According to r²SCAN, K4PbO4 (space group P-1) has a static k value of 7.7.